DFT results

Compound  System  Functional  Remark  Result
Sb(NMe2)3 adsorbed on bare Cu(111)  coverage 1.14 per nm², intact  r2SCAN+rVV10  -  Bader charge on the adsorbate (net, positive for electron loss) -0.38 e; work function change upon adsorption -1.09 eV
Si3Ge:C (P-4m2, [C] = 7.5×10²⁰ cm⁻³, 6.25% of Ge sites)  ordered alloy, periodic array of neutral dopants, at the undoped r2SCAN lattice, no spin-orbit coupling  LAK on r2SCAN geometries  the same calculation in HSE06 missed its lab check  calculated shift in bandgap energy from the undoped to the doped crystal (host-like band edges) 0.026 eV